Computed values

HBr/a-InGaZnO4 (coverage 3.4 nm⁻², clean starting surface), 1.16 nm² cell; HSE06//r2SCAN+rVV10 (remark: a rebuilt layer, which a real surface needn't reach; one patch of a glass that a learned potential made); E_VBM − E_vac for the upper half of the slab -7.65 eV; vacuum-referenced CBM projected on the upper half of the slab -4.58 eV
Ir(111) with 1.0 Br per nm² on its terrace, etch step *IrBr2 + *Br → IrBr3(g) (the Ir is an adatom, and takes Br from the terrace), 1.02 nm² cell; r2SCAN+rVV10 (remark: not checked against measurements); reaction energy to the adsorbed product in its lowest form found 0.15 eV
periodic stack of TiO2 and HfO2 (100) layers sharing one rutile lattice, 2 and 1 cation planes in turn, stress-free, space group Pnn2, the ideal rutile cell's axes; GGA-PBEsol (remark: the same calculation in PBEsol on the r2SCAN+rVV10 structure missed its lab check; the rutile cell can't hold a distortion that may lower it); clamped-ion permittivity ε∞,a 6.09; ion-clamped dielectric constant along b 6.16; ε^∞_cc 6.60
a-Al2O3 with an OH site density of 7.2 sites/nm², reaction O-H* + MoO2Cl2 → O-MoO2Cl* + HCl at a full inhibitor layer of pivalic acid (bound by tBuCOOH + OH* → C5H9O2* + H2O; 3.6 per nm²), 1.11 nm² cell; rev-vdW-DF2//r2SCAN+rVV10 (remark: not checked against measurements; one patch of a glass that a learned potential made; other bonds change too; the slab has a lower form); reaction energy including product desorption, relative to the separated reactants 2.31 eV
amorphous oxide with a metal composition of In:Ga:Zn = 4:1:1, O atom (of a hydroxyl; neighbours In at 2.18 Å (which has 6 O), In at 2.21 Å (6 O); H at 0.980 Å; 0.98 Å from the defect) at interstitial H (charge -1; as a hydroxyl; nearest metals In at 2.3 Å, Zn at 2.4 Å, In at 2.6 Å, In at 2.7 Å and In at 3.4 Å); HSE06 ΔSCF on r2SCAN geometries (remark: a learned potential made the glass; it may ionize in a larger cell; metals trap two of the electrons, and in HSE06 such forms are almost never as stable as charge +1; includes a lasting rearrangement of the glass; without the cell's charged background, about 0.2 eV higher per unit of positive charge); O 1s core-level binding energy shift relative to the O average in the defect-free film 0.86 eV
wurtzite Al0.67Sc0.33N with 2.08% Lu on the cation sublattice, stress-free, one quasi-random Al31Sc16LuN48 cell, single domain; r2SCAN+rVV10 (remark: not checked against measurements); piezoelectric tensor component e33 2.56 C m⁻²; piezoelectric tensor component e31 -0.74 C m⁻²; piezoelectric tensor component e15 -0.24 C m⁻²; e31,f -2.44 C m⁻²
Cu(100) (clean surface), ordered monolayer of the thiol C2H6S (R-SH → RS* + ½ H2, R = ethyl), 5.26 molecules per nm², 2 per cell; rev-vdW-DF2 (remark: this kind of calculation missed its lab check; without the metal adatoms that real thiolates bind; such changes were mostly too negative); overlayer-induced change in work function ΔW -1.95 eV
amorphous oxide with a metal composition of In:Ga:Zn = 1:3:2, O atom (bonded to 1 In, 1 Ga and 2 Zn; 3.90 Å from the defect) at an O vacancy (charge +2; the missing O was bonded to 2 In and 1 Zn; nearest metals In at 2.2 Å, In at 2.5 Å, Zn at 2.7 Å, Ga at 3.4 Å and Ga at 3.5 Å); r²SCAN (remark: not checked against measurements; a learned potential made the glass; includes a lasting rearrangement of the glass; without the cell's charged background, about 0.2 eV higher per unit of positive charge; with the core hole its sign may differ); initial-state O 1s core-level binding energy shift relative to the O average in the defect-free film 0.10 eV; ΔEB(O 1s, initial state) with respect to the same site in the defect-free cell 0.02 eV
clean Si(001)-2x1, reaction H2O(g) → OH* + H* (dissociative adsorption) at the two atoms of one dimer (bare Ge and bare Ge), 2.36 nm² cell; RPBE//r2SCAN+rVV10 (remark: r2SCAN+rVV10 missed its lab check on barriers; the adsorbed state is at another site); energy barrier measured from the adsorbed state 1.10 eV
reaction Ti(C6H6)* → Ti* + C6H6* on Si-terminated TiSi(210) (axes b < c < a); r2SCAN+rVV10//rev-vdW-DF2 (remark: this method puts whole depositions too far uphill); reaction energy at infinite separation of the adsorbed species 1.70 eV
gallium(III) arsenide, As vacancy, charge +1, atom: Ga with 3 As at 2.40 Å, 2.9 Å from the defect; r²SCAN (remark: the vacancy's electrons may be shared out unevenly); net Bader charge on Ga in the ground state 0.61 e; shift in the QTAIM atomic charge of Ga from its value in the defect-free crystal -0.06 e
amorphous oxide of In and Zn in the atomic ratio 1:5, Zn atom (neighbours O at 1.93, 1.94, 1.95 and 2.09 Å; nearest metal Zn at 2.68 Å; 3.91 Å from the defect) at interstitial H (charge +1; as a hydroxyl; nearest metals Zn at 2.4 Å, Zn at 2.5 Å, Zn at 2.6 Å, Zn at 2.6 Å and Zn at 2.7 Å); HSE06 ΔSCF on r2SCAN geometries (remark: not checked against measurements; a learned potential made the glass; includes a lasting rearrangement of the glass; without the cell's charged background, about 0.2 eV higher per unit of positive charge); Zn 2p core-level binding energy shift relative to the Zn average in the defect-free film -0.10 eV
fcc Rh(100) with 4.3 × 10¹⁴ Cl atoms/cm², randomly deposited and annealed, mean of 2 samples, 116 Å² surface cell; r2SCAN + Boltzmann transport (remark: this method missed its lab check); 1 - p (0 for a specular surface) 0.867; excess resistivity × film thickness per surface, thick-film limit 5.77 μΩ cm nm
CH on Se's site in free-standing monolayer InSe; HSE; most stable charge state for EF at midgap -1 e; most positive thermodynamically stable charge 1 e; lowest stable charge state -1 e
bixbyite indium sesquioxide (Ia-3), complex of In-site Al and a H interstitial defect, charge +1, C1 symmetry, local vibrational mode: the 2nd highest of 4, a bend or wag of H across its bond to O; r²SCAN; KE(defect H)/KE(mode) 0.96; angular deviation from ⟨100⟩ of the motion of the hydrogen atom in the defect 26 degrees
an isolated pair of neutral Cl and Nb atoms, lowest electronic state found, relative to the separate atoms; scalar-relativistic r2SCAN (remark: not checked against measurements); interaction potential at an internuclear distance of 1.2 Å 49.56 eV; interaction potential at an internuclear distance of 1.3 Å 31.09 eV; interaction potential at an internuclear distance of 1.4 Å 18.95 eV; interaction potential at an internuclear distance of 1.5 Å 10.86 eV; interaction potential at an internuclear distance of 1.6 Å 5.440 eV; interaction potential at an internuclear distance of 1.8 Å -0.895 eV
dried non-crystalline SiO2 with strained, surface-exposed Si and free OH at an areal density of 1.4 nm⁻², surface Si atom (bonded to 4 O, and to N of the adsorbate; 1.5 Å below the adsorbate-free surface's top heavy atom) beside intact adsorbed NH3, coverage 0.69 per nm²; r2SCAN on r2SCAN+rVV10 geometries (remark: one small patch, and a learned potential made the glass; the surface is metastable, as it has a lower form); net Bader charge of the silicon atom in the ground state 3.21 e; Si Bader charge (core-hole state, incl. hole charge) 3.30 e
aqueous-phase Si–F hydrolysis of Si(OH)F2-F by H2O, 3 further explicit waters, in pure water, associative path; ωB97M-V/SMD//B3LYP-D4 (remark: this method missed its lab check); reactant complex (RC) electronic energy relative to infinitely separated reactants -32.7 kJ mol⁻¹; TS1 electronic energy relative to the free reactants (Si-O bond forms) -30.5 kJ mol⁻¹; relative electronic energy of the first intermediate (adduct, separated reactants = 0) -43.5 kJ mol⁻¹; ΔE_elec of the H-transfer transition state TS2 vs. separated reactants -37.1 kJ mol⁻¹; electronic energy of the second intermediate (adduct) relative to the isolated reactants -53.1 kJ mol⁻¹; TS3 electronic energy (Si-F bond breaks, vs. free reactants) -12.4 kJ mol⁻¹
O-precovered Ru(0001) slab (5.0 O atoms/nm²) with adsorbed Ru(acac)3, 1.59 nm² cell, acac: acetylacetonate; rev-vdW-DF2; net QTAIM charge on the adsorbate -0.73 e; Δφ on adsorption -1.50 eV; highest harmonic vibrational frequency of the adsorbate 3107 cm^-1
amorphous oxide with a metal composition of In:Ga:Zn = 2:1:3, O atom (bonded to 2 In and 1 Ga at 1.85 to 2.34 Å), defect-free, quenched sample 1; HSE06 on r2SCAN geometries (remark: such values missed their lab check; a learned potential made the glass); ¹⁷O quadrupole coupling C_Q (eQV_zz/h) -5.26 MHz
wurtzite AlN alloyed with Be and Sn at 16.7% and 16.7% of the cation sites, respectively, stress-free, one quasi-random Al32Be8Sn8N48 cell; r2SCAN+rVV10; Al effective coordination number 4.0; average bond distance of Al to its bonded neighbors 1.892 Å; Be effective coordination number 3.9; average bond distance of Be to its bonded neighbors 1.822 Å; Sn effective coordination number 4.0; average bond distance of Sn to its bonded neighbors 2.038 Å
isolated H adatom on Mo(110); transition-state theory on r2SCAN+rVV10 (remark: this method missed its lab check on barriers); k_hop per path along the easiest direction (T = 25 °C) 2.3e+11 s⁻¹; k_hop per path along the easiest direction (T = 100 °C) 5.3e+11 s⁻¹
gaseous TaHCl4, name: tetrachlorohydridotantalum; ωB97X-D3(BJ); r(Ta-H) 1.725 Å; shortest centre–ligand Ta–Cl bond distance 2.266 Å; center-to-ligand d_max(Ta–Cl) 2.295 Å; minimum Cl-Ta-Cl angle 95 degrees; maximum bond angle θ(Cl-Ta-Cl) 158 degrees; min ∠Cl-Ta-H 79 degrees
amorphous oxide of Ga and Zn in the atomic ratio 5:1, O atom (bonded to 3 Ga; 3.75 Å from the defect) at an O vacancy holding one H (charge +1; as H on metal; the missing O was bonded to 2 Ga and 1 Zn; nearest metals Ga at 1.9 Å, Ga at 2.0 Å, Ga at 3.2 Å, Ga at 3.3 Å and Zn at 3.5 Å); HSE06 on r2SCAN geometries (remark: such values missed their lab check; a learned potential made the glass); ¹⁷O quadrupole coupling C_Q (eQV_zz/h) 6.89 MHz